First-principles data

Formula & Symmetry & Case & Theory & Static k value & measured \\
\hline
rhombohedral MgAl$_{2}$SnO$_{6}$ & R3 & (0001)-plane biaxial strain: +0.5% & r2SCAN meta-GGA & 10.8 & - \\
cubic Li$_{2}$O & Fm$\bar{3}$m & - & AM05 & 7.6 & static permittivity 6 (at 7-15 GHz, before irradiation, microwave cavity perturbation) \\
cubic Ba$_{2}$CaH$_{6}$ & Fm$\bar{3}$m & - & r2SCAN meta-GGA & 62.1 & - \\
Mg3Zn3S2Se2Te2 & P1 & - & r2SCAN meta-GGA & 8.5 & - \\